Calculations on La8AsP3Te4 in No. 166 with r2SCAN+rVV10 yield a volume per atom of 31 Å^3/atom.